With ωB97X-D3(BJ), we obtain for gaseous SiH2Br (name: bromosilyl radical) a center-to-ligand Si-H separation of 1.484 Å, a r(Si-Br) of 2.211 Å, a Br-Si-H bond angle of 108 deg and a H-Si-H bond angle of 111 deg.
Calculations on gaseous SiH2Me2 (name: dimethylsilane) with ωB97X-D3(BJ) yield a center-to-ligand Si-H separation of 1.489 Å, a center-to-ligand Si-C separation of 1.873 Å, a C-Si-C bond angle of 111 deg, a C-Si-H bond angle of 110 deg and a H-Si-H bond angle of 107 deg.